Relaxed structures from a DFT study of interstitial H near the interface of Al2SiO5 on GaN(0001)

They can include metastable forms and reference structures, such as a clean host or a free molecule. Learned potentials proposed many of the starting structures, and made any amorphous part.

A periodic cell (Al30Ga75H5N75O76Si15, charge +1), relaxed in r2SCAN:
276
Lattice="11.4785 0 0 -0.4415 11.47 0 0.5053 -0.5656 23.5528" pbc="T T T"
N 3.647 0.889 0.022
N 0.529 1.618 0.039
N 4.994 6.258 -0.002
N 10.314 7.808 0.047
N 7.26 8.542 0.01
N 1.033 10.098 0.022
N 8.138 5.513 0.08
N 9.416 10.826 0.06
Ga 8.491 0.67 0.484
Ga 5.447 1.456 0.47
Ga 4.549 4.455 0.541
Ga 2.311 2.193 0.631
Ga 7.673 3.706 0.612
Ga 1.5 5.234 0.586
Ga 9.929 5.974 0.621
Ga 6.734 6.773 0.629
Ga 3.652 7.494 0.568
Ga 5.902 9.799 0.558
Ga 2.84 10.546 0.607
Ga 10.781 2.95 0.692
Ga 0.61 8.3 0.659
Ga 8.958 9.036 0.698
Ga -0.293 11.347 0.705
N 8.501 0.662 2.472
N 5.439 1.421 2.467
N 4.548 4.472 2.534
N 3.646 7.545 2.548
N 5.883 9.858 2.523
N 2.331 2.176 2.583
N 10.74 2.954 2.622
N 7.654 3.723 2.56
N 1.468 5.269 2.558
N 9.866 6.02 2.576
N 6.76 6.785 2.586
N 0.587 8.317 2.592
N 8.972 9.077 2.621
N 2.785 10.601 2.56
N -0.315 11.357 2.626
Ga 6.748 0.167 3.167
Ga 3.681 0.917 3.179
Ga 0.581 1.674 3.247
Ga 8.956 2.436 3.185
Ga 5.87 3.207 3.152
Ga 2.788 3.975 3.177
Ga 11.188 4.751 3.214
Ga 8.087 5.512 3.198
Ga 4.978 6.261 3.16
Ga 1.907 7.038 3.222
Ga 10.3 7.802 3.23
Ga 7.187 8.573 3.204
Ga 4.112 9.327 3.175
Ga 1.031 10.098 3.237
Ga 9.38 10.874 3.214
N 6.747 0.178 5.134
N 3.656 0.93 5.149
N 8.951 2.451 5.144
N 5.859 3.224 5.122
N 2.764 3.985 5.146
N 4.969 6.287 5.127
N 4.095 9.353 5.143
N 0.564 1.687 5.199
N 11.165 4.757 5.167
N 8.073 5.524 5.155
N 1.885 7.061 5.174
N 10.284 7.831 5.182
N 7.179 8.594 5.161
N 1.007 10.12 5.189
N 9.385 10.886 5.169
Ga 11.589 -0.093 5.831
Ga 8.506 0.682 5.802
Ga 5.416 1.45 5.771
Ga 2.334 2.206 5.8
Ga 10.711 2.972 5.786
Ga 7.623 3.73 5.761
Ga 4.532 4.506 5.754
Ga 1.454 5.271 5.785
Ga 9.84 6.039 5.779
Ga 6.729 6.801 5.762
Ga 3.661 7.568 5.779
Ga 0.572 8.341 5.821
Ga 8.944 9.102 5.802
Ga 5.851 9.868 5.788
Ga 2.775 10.622 5.812
N 5.396 1.466 7.73
N 10.7 2.987 7.748
N 7.616 3.741 7.724
N 4.511 4.523 7.714
N 1.44 5.295 7.74
N 9.837 6.059 7.729
N 6.714 6.816 7.718
N 3.649 7.585 7.732
N 5.837 9.888 7.75
N 11.565 -0.083 7.808
N 8.509 0.696 7.763
N 2.308 2.215 7.778
N 0.569 8.376 7.782
N 8.938 9.117 7.768
N 2.751 10.633 7.789
Ga 5.833 3.259 8.338
Ga 11.154 4.775 8.344
Ga 8.055 5.546 8.3
Ga 6.733 0.21 8.362
Ga 3.648 0.943 8.397
Ga 0.526 1.708 8.391
Ga 8.94 2.481 8.389
Ga 2.755 4.019 8.361
Ga 4.95 6.301 8.368
Ga 1.893 7.083 8.374
Ga 10.278 7.846 8.37
Ga 7.16 8.599 8.363
Ga 4.079 9.348 8.413
Ga 0.989 10.155 8.465
Ga 9.353 10.887 8.46
N 8.061 5.57 10.235
N 6.728 0.255 10.303
N 5.81 3.286 10.288
N 2.724 4.034 10.336
N 11.152 4.783 10.302
N 4.929 6.297 10.332
N 1.887 7.102 10.318
N 10.299 7.852 10.322
N 7.137 8.602 10.31
N 3.632 0.96 10.381
N 0.489 1.718 10.374
N 8.937 2.509 10.374
N 4.069 9.341 10.376
N 0.964 10.206 10.501
N 9.305 10.896 10.475
Ga 9.815 6.072 10.836
Ga 5.408 1.496 10.922
Ga 2.268 2.241 10.867
Ga 7.581 3.818 10.856
Ga 1.421 5.338 10.911
Ga 6.707 6.808 10.869
Ga 5.842 9.914 10.912
Ga 10.69 3.039 10.971
Ga 4.495 4.539 10.96
Ga 0.575 8.361 10.951
Ga 8.895 9.044 11.035
Ga 11.485 -0.022 11.092
Ga 8.435 0.753 11.055
Ga 3.64 7.563 11.081
Ga 2.801 10.633 11.066
H 8.946 8.677 12.519
O 5.957 10.378 12.639
O 7.509 3.871 12.705
O 9.755 5.738 12.693
O 6.8 6.447 12.664
O 5.447 1.833 12.795
O 2.197 2.164 12.757
O 4.158 4.193 12.827
O 1.132 5.559 12.797
O 0.946 8.274 12.809
O 11.084 3.222 12.897
O 3.535 7.165 12.871
O 3.219 10.557 12.86
O 11.095 0.462 13.011
O 8.351 1.157 12.997
Al 11.118 4.906 13.439
Al 3.866 2.334 13.49
Al 7.063 2.341 13.499
Al 8.154 5.472 13.483
Al 0.6 1.902 13.579
Al 2.045 6.823 13.688
Al 9.529 0.198 13.998
Si 6.405 10.121 14.126
O 8.089 10.161 14.078
Si 0.451 8.92 14.227
Si 4.213 4.821 14.341
Al 6.303 7.079 14.257
Si 2.762 10.865 14.335
O 1.177 10.387 14.409
O 10.388 9.015 14.465
O 3.381 0.996 14.629
O 8.078 7.053 14.621
O 5.918 8.682 14.659
O 8.725 4.46 14.811
O 5.464 5.657 14.82
O 2.84 5.569 14.919
Al 8.748 8.662 14.894
O 3.976 3.313 15.049
O 1.027 7.624 15.111
O 6.416 -0.27 15.224
O 6.799 2.582 15.163
O 11.233 5.174 15.237
O 0.785 1.921 15.336
O 10.01 0.587 15.666
O 3.415 10.235 15.728
Si 9.774 4.662 15.943
Al 3.259 1.97 16.232
Al 0.489 0.433 16.305
Al 11.482 6.718 16.484
O 8.521 9.237 16.473
Si 6.261 2.388 16.635
O 10.12 3.211 16.622
Al 5.013 10.994 16.647
Al 2.651 5.136 16.662
O 4.978 1.327 16.75
O 0.425 10.237 16.763
O 9.666 6.01 16.863
O 2.302 0.693 17.035
O 2.185 3.431 16.994
Al 9.38 1.463 17.162
Al 0.408 2.951 17.284
O 5.617 3.683 17.348
O 1.469 6.214 17.335
Al 2.418 10.48 17.273
O 7.53 1.675 17.48
O 3.899 6.074 17.568
O 10.957 7.927 17.628
O 11.262 1.24 17.819
O 6.748 6.52 17.758
Si 8.043 9.643 17.914
O 6.4 10.029 17.858
Si 0.229 9.241 18.041
O 1.899 8.92 18.128
O 3.997 10.595 18.123
Al 8.484 6.606 18.243
O 9.229 -0.317 18.305
Si 5.299 6.518 18.407
Al 2.586 7.254 18.443
O 11.461 3.92 18.701
O 8.34 8.328 18.832
O 4.604 7.963 18.869
O 9.287 2.398 19.027
H 2.75 3.416 19.019
Al 5.14 3.751 19.017
Al 5.137 9.668 19.068
O 9.012 5.144 19.171
O 11.17 10.136 19.235
Al 10.693 0.113 19.25
Al 7.639 1.735 19.428
Si 9.992 3.901 19.392
O 3.531 3.193 19.537
O 5.27 5.421 19.625
O 6.321 2.777 19.759
O 2.115 6.849 20.006
O 7.226 0.195 20.128
O 10.724 0.849 20.913
O 5.409 9.834 20.852
O 10.374 3.631 21.022
O 1.783 -0.437 21.261
O 7.951 2.197 21.309
O 1.485 2.508 21.277
O 9.424 7.205 21.269
O 6.338 7.453 21.272
O 2.972 9.007 21.323
O 8.075 9.734 21.301
O 2.359 4.689 21.387
O 0.287 8.568 21.427
Si 6.792 10.683 21.39
Al 3.207 3.123 21.49
O 0.338 5.959 21.471
Si 2.42 6.312 21.497
O 4.055 6.668 21.536
O 4.828 2.478 21.591
Si 6.424 2.922 21.6
Al 0.579 4.155 21.636
O 6.741 4.503 21.557
Al 5.659 5.842 21.552
Al 0.905 0.941 21.73
Al 9.628 2.108 21.671
Al 7.949 8.033 21.651
Al 4.614 8.396 21.663
Si 10.908 7.246 21.842
Si 1.554 9.539 21.8
H 4.115 0.338 22.554
H 8.569 4.952 22.613
H 9.924 10.185 22.593
N 7.201 -0.419 23.186
N 2.336 6.5 23.385
N 9.561 1.893 23.512
N 6.466 2.655 23.468
N 3.27 3.358 23.524
N 11.727 4.116 23.526
N 4.66 8.719 23.53

A periodic cell (Al30Ga75H5N75O76Si15, charge +1), relaxed in r2SCAN:
276
Lattice="11.4785 0 0 -0.4415 11.47 0 0.5053 -0.5656 23.5528" pbc="T T T"
N 3.599 0.903 0.026
N 7.231 8.537 0.027
N 1.007 10.108 0.042
N 0.485 1.636 0.072
N 2.701 3.938 0.117
N 8.085 5.514 0.086
N 10.29 7.819 0.063
N 9.388 10.833 0.075
Ga 8.465 0.681 0.502
Ga 5.408 1.455 0.471
Ga 7.59 3.7 0.578
Ga 4.515 4.483 0.598
Ga 9.882 5.977 0.623
Ga 6.696 6.776 0.641
Ga 3.63 7.501 0.572
Ga 5.876 9.801 0.567
Ga 2.818 10.544 0.617
Ga 2.255 2.165 0.709
Ga 10.72 2.977 0.69
Ga 1.425 5.279 0.654
Ga 0.59 8.307 0.672
Ga 8.929 9.043 0.714
Ga -0.328 11.351 0.723
N 8.477 0.667 2.483
N 5.41 1.426 2.464
N 7.608 3.724 2.535
N 5.858 9.862 2.527
N 2.303 2.175 2.629
N 10.706 2.966 2.623
N 4.519 4.482 2.563
N 1.434 5.284 2.6
N 9.833 6.023 2.577
N 6.726 6.789 2.593
N 3.623 7.548 2.551
N 0.566 8.321 2.601
N 8.948 9.081 2.632
N 2.765 10.605 2.566
N -0.34 11.362 2.639
Ga 6.723 0.171 3.173
Ga 3.661 0.914 3.203
Ga 8.92 2.448 3.183
Ga 5.841 3.209 3.168
Ga 2.758 3.983 3.207
Ga 11.15 4.758 3.235
Ga 8.054 5.51 3.196
Ga 4.952 6.271 3.188
Ga 1.888 7.052 3.249
Ga 10.276 7.804 3.237
Ga 7.162 8.575 3.213
Ga 4.091 9.329 3.186
Ga 1.008 10.104 3.248
Ga 9.355 10.877 3.228
Ga 0.54 1.681 3.267
N 6.727 0.181 5.135
N 8.93 2.459 5.14
N 5.84 3.228 5.128
N 4.951 6.29 5.144
N 4.08 9.353 5.149
N 3.641 0.932 5.161
N 0.545 1.692 5.209
N 2.748 3.989 5.163
N 11.149 4.761 5.177
N 8.053 5.524 5.152
N 1.874 7.065 5.191
N 10.271 7.831 5.184
N 7.162 8.594 5.164
N 0.994 10.124 5.193
N 9.37 10.888 5.175
Ga 11.576 -0.09 5.84
Ga 8.489 0.688 5.801
Ga 5.401 1.455 5.783
Ga 2.318 2.209 5.816
Ga 10.692 2.976 5.794
Ga 7.604 3.735 5.771
Ga 4.517 4.508 5.777
Ga 1.438 5.274 5.803
Ga 9.821 6.041 5.785
Ga 6.714 6.802 5.774
Ga 3.649 7.572 5.802
Ga 0.558 8.346 5.831
Ga 8.928 9.101 5.804
Ga 5.836 9.869 5.796
Ga 2.762 10.622 5.823
N 5.388 1.476 7.731
N 10.698 2.988 7.746
N 7.604 3.745 7.728
N 4.506 4.524 7.731
N 9.831 6.056 7.729
N 6.707 6.814 7.726
N 3.648 7.585 7.749
N 11.565 -0.08 7.807
N 8.501 0.699 7.754
N 2.306 2.22 7.786
N 1.438 5.292 7.752
N 0.567 8.378 7.785
N 8.931 9.11 7.76
N 5.829 9.886 7.753
N 2.75 10.635 7.79
Ga 8.051 5.549 8.309
Ga 6.721 0.214 8.354
Ga 3.646 0.945 8.407
Ga 0.526 1.713 8.4
Ga 8.938 2.486 8.38
Ga 5.826 3.262 8.364
Ga 2.754 4.02 8.391
Ga 11.15 4.774 8.353
Ga 4.946 6.298 8.394
Ga 1.889 7.081 8.385
Ga 10.275 7.843 8.368
Ga 7.155 8.597 8.37
Ga 4.072 9.352 8.43
Ga 9.349 10.882 8.44
Ga 0.992 10.159 8.472
N 8.068 5.574 10.238
N 6.716 0.258 10.282
N 8.949 2.514 10.347
N 5.814 3.291 10.316
N 11.16 4.78 10.304
N 1.892 7.095 10.321
N 10.31 7.843 10.31
N 7.141 8.596 10.316
N 3.642 0.958 10.375
N 0.506 1.722 10.372
N 2.737 4.034 10.368
N 4.935 6.29 10.355
N 4.066 9.345 10.39
N 9.31 10.88 10.43
N 0.98 10.208 10.495
Ga 9.827 6.068 10.842
Ga 5.405 1.494 10.948
Ga 2.289 2.233 10.892
Ga 7.598 3.819 10.852
Ga 1.424 5.337 10.93
Ga 6.713 6.803 10.888
Ga 0.582 8.363 10.94
Ga 5.846 9.916 10.903
Ga 8.442 0.742 10.982
Ga 10.699 3.036 10.977
Ga 4.499 4.538 11.022
Ga 8.909 9.039 11.022
Ga 11.487 -0.031 11.06
Ga 3.643 7.563 11.088
Ga 2.813 10.647 11.102
H 9.011 8.643 12.496
O 5.967 10.394 12.618
O 7.57 3.862 12.704
O 9.775 5.714 12.693
O 6.811 6.417 12.68
O 5.455 1.869 12.819
O 2.254 2.116 12.772
O 1.14 5.566 12.813
O 0.97 8.298 12.781
O 11.095 0.427 12.923
O 8.356 1.124 12.861
O 11.118 3.213 12.892
O 4.155 4.205 12.919
O 3.546 7.17 12.874
O 3.297 10.701 12.883
Al 7.119 2.303 13.425
Al 0.618 1.835 13.528
Al 11.136 4.897 13.464
Al 8.182 5.465 13.489
Al 3.881 2.358 13.586
Al 2.059 6.836 13.692
Al 9.519 0.212 13.904
O 8.125 10.139 13.99
Si 6.444 10.111 14.089
Si 0.524 8.975 14.2
Al 6.35 7.089 14.268
Si 4.225 4.869 14.426
O 1.306 10.384 14.408
Si 2.861 10.942 14.386
O 10.463 9.056 14.482
O 8.13 7.086 14.595
O 5.925 8.685 14.619
O 3.512 1.056 14.771
Al 8.811 8.694 14.847
O 8.707 4.523 14.884
O 5.479 5.712 14.872
O 2.83 5.604 14.956
O 7.111 2.424 15.104
O 1.09 7.678 15.087
O 6.496 -0.29 15.201
O 0.829 1.812 15.211
O 4.057 3.38 15.188
O 11.171 5.32 15.242
O 9.809 0.742 15.504
O 3.511 10.305 15.793
Si 9.754 4.787 16.003
Al 11.457 6.882 16.433
O 8.505 9.258 16.416
Al 0.919 0.741 16.513
Al 3.659 2.107 16.5
Si 6.623 2.382 16.585
Al 2.501 5.234 16.698
Al 5.166 11.01 16.666
O 5.316 1.375 16.79
O 10.105 3.385 16.797
O 0.652 10.502 16.828
O 9.659 6.126 16.949
Al 9.478 1.424 17.02
O 1.752 3.686 17.003
O 2.569 0.9 17.235
O 6.298 3.802 17.23
Al 2.562 10.59 17.341
O 1.381 6.384 17.373
O 10.971 8.208 17.449
O 7.763 1.632 17.537
O 3.818 6.223 17.553
Al 11.697 3.249 17.658
O 6.677 6.649 17.748
O 6.466 10.065 17.846
O 11.282 1.397 17.858
Si 8.109 9.677 17.871
Si 0.316 9.416 18.005
O 3.913 3.18 18.084
Al 8.402 6.676 18.247
O 1.959 9.032 18.167
O 4.122 10.695 18.174
O 9.339 -0.313 18.252
Si 5.229 6.611 18.399
H 3.063 3.262 18.526
Al 2.533 7.344 18.453
Al 5.443 3.831 18.731
O 8.381 8.385 18.822
O 4.618 8.044 18.954
O 11.344 4.116 19.119
Al 5.229 9.727 19.099
O 11.256 10.253 19.241
Al 10.707 0.175 19.272
O 9.265 2.503 19.331
O 8.828 5.245 19.259
Al 7.66 1.708 19.447
O 5.229 5.404 19.527
Si 9.801 4.048 19.64
O 6.283 2.712 19.717
O 2.086 6.911 20.016
O 7.314 0.131 20.103
O 10.702 0.896 20.941
O 5.424 9.859 20.894
O 1.778 -0.394 21.312
O 1.457 2.536 21.313
O 10.182 3.778 21.267
O 2.347 4.693 21.311
O 9.416 7.198 21.29
O 6.322 7.44 21.267
O 2.953 9.039 21.347
O 7.803 2.131 21.386
O 4.654 2.715 21.412
O 0.251 8.618 21.443
O 8.088 9.713 21.358
Si 6.819 10.679 21.42
Si 6.317 2.953 21.542
O 6.722 4.512 21.492
Al 5.621 5.836 21.536
O 0.365 6.014 21.497
Si 2.38 6.326 21.487
O 4.027 6.669 21.515
Al 9.517 2.13 21.65
Al 0.499 4.2 21.594
Al 4.592 8.403 21.646
Al 7.932 8.011 21.677
Al 0.863 0.964 21.77
Al 3.075 3.192 21.832
Si 1.534 9.569 21.821
Si 10.895 7.284 21.864
H 4.028 0.327 22.56
H 8.537 4.962 22.618
H 9.89 10.188 22.609
N 7.182 -0.409 23.203
N 6.337 2.668 23.424
N 2.32 6.5 23.388
N 9.502 1.899 23.506
N 11.705 4.14 23.525
N 5.465 5.689 23.54
N 4.639 8.721 23.526

A periodic cell (Al30Ga75H5N75O76Si15, charge -1), relaxed in r2SCAN:
276
Lattice="11.4785 0 0 -0.4415 11.47 0 0.5053 -0.5656 23.5528" pbc="T T T"
N 3.61 0.956 0.02
N 1.018 10.166 0.032
N 0.485 1.688 0.057
N 2.706 3.988 0.071
N 8.087 5.587 0.119
N 10.301 7.874 0.068
N 7.253 8.64 0.058
N 9.397 10.895 0.084
Ga 8.473 0.745 0.516
Ga 5.407 1.529 0.497
Ga 3.642 7.567 0.501
Ga 10.708 3.038 0.64
Ga 7.587 3.763 0.57
Ga 4.515 4.543 0.576
Ga 1.43 5.327 0.602
Ga 9.898 6.025 0.601
Ga 6.695 6.855 0.618
Ga 0.608 8.357 0.644
Ga 5.856 9.863 0.556
Ga 2.844 10.579 0.573
Ga 2.26 2.22 0.673
Ga 8.953 9.102 0.727
Ga -0.312 11.402 0.71
N 8.483 0.7 2.494
N 5.407 1.463 2.48
N 7.608 3.754 2.533
N 3.624 7.579 2.519
N 5.855 9.897 2.529
N 2.771 10.636 2.543
N 2.305 2.207 2.602
N 10.704 2.995 2.59
N 4.517 4.512 2.552
N 1.439 5.309 2.566
N 9.84 6.053 2.567
N 6.728 6.827 2.582
N 0.575 8.349 2.581
N 8.959 9.113 2.643
N -0.333 11.393 2.629
Ga 6.722 0.2 3.168
Ga 3.655 0.939 3.186
Ga 0.543 1.715 3.239
Ga 8.924 2.482 3.172
Ga 5.839 3.244 3.162
Ga 2.758 4.011 3.183
Ga 11.157 4.782 3.204
Ga 8.055 5.544 3.172
Ga 4.95 6.305 3.158
Ga 1.897 7.074 3.216
Ga 10.288 7.827 3.22
Ga 7.162 8.607 3.196
Ga 4.088 9.352 3.163
Ga 1.019 10.129 3.222
Ga 9.364 10.91 3.221
N 6.724 0.187 5.131
N 3.637 0.935 5.147
N 8.93 2.468 5.129
N 5.837 3.233 5.122
N 2.748 3.99 5.146
N 8.051 5.528 5.133
N 4.95 6.292 5.122
N 4.077 9.354 5.132
N 0.548 1.699 5.187
N 11.151 4.761 5.151
N 1.875 7.063 5.165
N 10.275 7.831 5.168
N 7.161 8.596 5.151
N 0.997 10.125 5.172
N 9.372 10.894 5.165
Ga 11.581 -0.087 5.816
Ga 8.488 0.693 5.784
Ga 5.394 1.459 5.775
Ga 2.319 2.211 5.807
Ga 10.694 2.979 5.776
Ga 7.6 3.739 5.759
Ga 4.514 4.512 5.764
Ga 1.438 5.272 5.783
Ga 9.821 6.036 5.76
Ga 6.71 6.801 5.758
Ga 3.649 7.568 5.781
Ga 0.564 8.343 5.808
Ga 8.929 9.1 5.779
Ga 5.834 9.868 5.778
Ga 2.764 10.622 5.807
N 8.497 0.679 7.731
N 5.378 1.456 7.724
N 10.695 2.966 7.725
N 7.594 3.722 7.714
N 4.502 4.501 7.718
N 1.435 5.262 7.73
N 9.825 6.024 7.7
N 6.7 6.786 7.71
N 3.645 7.552 7.726
N 8.927 9.084 7.731
N 5.827 9.859 7.732
N 11.567 -0.103 7.779
N 2.31 2.194 7.78
N 0.569 8.349 7.758
N 2.752 10.609 7.771
Ga 6.715 0.189 8.328
Ga 11.148 4.749 8.341
Ga 8.047 5.522 8.3
Ga 10.271 7.809 8.331
Ga 7.153 8.567 8.35
Ga 3.642 0.908 8.418
Ga 0.523 1.688 8.384
Ga 8.933 2.465 8.363
Ga 5.816 3.24 8.37
Ga 2.755 3.997 8.393
Ga 4.939 6.267 8.396
Ga 1.888 7.046 8.371
Ga 4.069 9.314 8.409
Ga 0.992 10.129 8.45
Ga 9.349 10.855 8.406
N 6.708 0.21 10.245
N 8.061 5.524 10.226
N 0.498 1.676 10.344
N 8.939 2.47 10.321
N 5.802 3.247 10.321
N 11.152 4.734 10.285
N 1.885 7.034 10.298
N 10.296 7.786 10.256
N 7.139 8.543 10.294
N 3.638 0.885 10.398
N 2.738 3.992 10.36
N 4.923 6.233 10.353
N 4.067 9.271 10.356
N 9.306 10.831 10.382
N 0.976 10.153 10.451
Ga 9.82 6.021 10.837
Ga 8.437 0.688 10.938
Ga 2.284 2.19 10.885
Ga 7.589 3.771 10.858
Ga 1.412 5.282 10.941
Ga 6.701 6.75 10.88
Ga 0.563 8.305 10.898
Ga 5.837 9.864 10.868
Ga 11.487 -0.088 11.021
Ga 5.409 1.442 10.952
Ga 10.689 2.988 10.965
Ga 8.913 8.988 10.981
Ga 4.488 4.488 11.086
Ga 3.621 7.5 11.101
Ga 2.807 10.547 11.116
H 9.067 8.586 12.445
O 5.993 10.371 12.567
O 2.214 2.103 12.733
O 7.585 3.782 12.709
O 9.756 5.658 12.678
O 6.774 6.315 12.657
O 0.881 8.174 12.692
O 8.359 1.032 12.806
O 5.481 1.767 12.816
O 1.12 5.418 12.824
O 11.091 0.322 12.871
O 11.058 3.127 12.864
O 3.534 6.993 12.861
O 3.23 10.195 12.871
O 4.16 4.081 12.955
Al 7.139 2.208 13.424
Al 0.602 1.751 13.485
Al 11.081 4.802 13.493
Al 8.166 5.399 13.498
Al 3.864 2.164 13.62
Al 9.509 0.107 13.838
Al 2.149 6.533 13.773
O 8.157 9.993 13.934
Si 6.463 10.015 14.028
Al 6.267 6.975 14.249
Si 0.531 8.735 14.153
Si 2.825 10.667 14.352
O 3.405 0.758 14.494
Si 4.254 4.629 14.522
O 5.884 8.6 14.507
O 10.479 8.66 14.514
O 1.279 10.108 14.505
O 8.043 6.981 14.59
Al 8.8 8.545 14.838
O 8.793 4.505 14.879
O 5.465 5.574 14.879
O 2.812 5.305 15.03
O 1.21 7.477 15.017
O 0.724 1.717 15.143
O 7.288 2.373 15.092
O 6.122 11.093 15.138
O 4.157 3.108 15.181
O 11.186 5.287 15.259
O 9.69 0.642 15.428
O 3.565 10.234 15.816
Si 9.76 4.843 16.06
Al 11.543 6.861 16.376
O 8.544 9.167 16.393
Si 6.786 2.354 16.569
Al 5.211 10.959 16.599
Al 1.242 1.251 16.667
O 5.507 1.328 16.73
Al 2.37 4.811 16.784
O 9.689 6.242 16.939
Al 9.504 1.065 17.022
Al 4.06 2.421 17.044
O 9.989 3.567 17.02
O 0.822 10.878 16.984
O 1.397 3.336 17.088
O 2.893 1.11 17.244
O 6.352 3.731 17.224
O 11.201 8.337 17.236
Al 2.681 10.736 17.349
O 1.413 6.194 17.362
O 3.819 4.207 17.504
O 7.908 1.645 17.586
O 3.979 6.967 17.669
O 6.726 6.817 17.804
Si 8.136 9.63 17.828
O 6.542 10.089 17.767
Si 0.435 9.572 17.904
O 11.178 1.415 17.962
Al 11.421 3.251 17.96
O 2.028 9.117 18.115
O 9.392 -0.374 18.221
O 4.235 10.778 18.186
Al 8.43 6.763 18.254
Al 2.43 7.363 18.355
Al 5.305 3.974 18.644
Si 5.318 6.956 18.571
H 4.476 2.44 18.696
O 8.503 8.446 18.858
Al 5.461 10.122 19.245
O 11.257 10.184 19.223
Al 10.746 0.113 19.301
O 8.82 5.384 19.323
Al 7.577 1.777 19.42
O 11.287 4.157 19.44
O 5.303 5.571 19.549
O 5.095 8.354 19.46
O 9.178 2.604 19.6
O 6.405 3.002 19.74
Si 9.674 4.172 19.845
O 7.116 0.109 19.927
O 2.092 6.983 19.98
O 10.689 0.903 20.937
O 5.338 10.14 21.131
O 1.778 -0.34 21.295
O 1.437 2.587 21.289
O 2.324 4.764 21.278
O 9.403 7.353 21.316
O 2.942 9.05 21.346
O 8.033 9.905 21.344
O 7.664 1.897 21.427
O 4.666 2.78 21.391
Si 2.436 6.398 21.438
O 6.392 7.495 21.393
Al 4.653 8.467 21.448
Si 6.315 3.015 21.516
O 10.021 3.888 21.455
Al 0.452 4.272 21.49
Al 5.686 5.882 21.491
O 0.293 6.074 21.455
O 4.068 6.708 21.5
O 0.244 8.691 21.46
Si 6.766 10.886 21.491
Al 9.434 2.153 21.582
O 6.812 4.555 21.589
Al 7.944 8.182 21.709
Al 0.856 1.016 21.757
Al 3.066 3.257 21.77
Si 1.545 9.619 21.805
Si 10.889 7.358 21.863
H 4.072 0.378 22.551
H 9.902 10.255 22.617
H 8.535 5.016 22.653
N 7.201 -0.314 23.283
N 2.324 6.552 23.347
N 6.334 2.73 23.435
N 9.483 1.95 23.471
N 11.713 4.197 23.489
N 5.473 5.738 23.535
N 4.648 8.766 23.473
